DFT results

| Compound | Symmetry | Case | lab value | Method | Remark | Result |
|---|---|---|---|---|---|---|
| intermetallic CoMn3 | P4/nmm | - | - | PET-OMat-S (machine-learned potential) | - | formation enthalpy 0.02 eV atom⁻¹ |
| magnesium oxide | - | - | band gap = 7.8 eV (rock-salt, approximate) | AM05 | - | calculated minimum direct band gap 4.836 eV |
| Ge1 Mg2 S4 | P-3m1 | - | - | DFT-r2SCAN | - | calculated minimum direct band gap 2.231 eV |
| HfTa3Nb2Ru6 | P4mm | - | - | DFT-PBEsol | without LO-TO splitting | highest optical phonon frequency at Γ 215 cm-1 |
| rubidium cadmium tin telluride (Rb2CdSnTe4) | I-42m | - | - | PET-OMAD-S (machine-learned potential) | - | lowest ω_opt(Γ) (< 0 if imaginary) 34.93 cm-1 |
| Pt2Ni3Pb4 | P3m1 | at 6 GPa | - | HSEsol | - | mean density of states in a window of roughly ±0.2 eV centred on EF 0.341 states/eV per atom |
| intermetallic Ni4Cu3 | I4/mmm | - | - | HISS | - | mean density of states in a window of roughly ±0.2 eV centred on EF 0.273 states/eV per atom; spin polarization around the Fermi energy -33.70 %; highest spin moment of any atom 0.797 μ_B |
| Ga4Al3Sb3As4 | Imm2 | - | - | SevenNet-0 (machine-learned potential) | - | lowest ω_opt(Γ) (< 0 if imaginary) 32.12 cm-1 |
| Cd6 S2 Se3 Te1 | Cm | - | - | SCAN+rVV10 | - | reciprocal of the direction-averaged inverse hole effective mass 0.272 m_0 |
| Ag10 S1 Se1 Te4 | C2 | - | - | DFT-PBEsol | - | mean density of states in a window of roughly ±0.4 eV centred on EF 0.353 states/eV per atom |
| AgGa4AlSe8 | P-42m | - | - | HSE03 | - | calculated minimum direct band gap 1.525 eV; reciprocal of the direction-averaged inverse hole effective mass 0.848 m_0 |
| intermetallic TiTa2RhAl8 | Pmm2 | - | - | DFT-PBEsol | - | volume 15.3 Å^3/atom |
| intermetallic NbMo7 | P4/mmm | - | - | MACE-MPA-0 (machine-learned potential) | - | lowest ω_opt(Γ) (< 0 if imaginary) 143.3 cm-1 |
| C1 S14 | R-3m | under an applied pressure of 0.5 GPa | - | HSE06+D3 | - | volumetric strain -6.799 % |
| thallium tantalum fluoride (TlTaF8) | Amm2 | - | - | WC | - | reciprocal of the direction-averaged inverse hole effective mass 3.464 m_0 |
| intermetallic Pd7AuAl8 | Cm | - | - | AM05 | - | calculated energy gap 0.00 eV |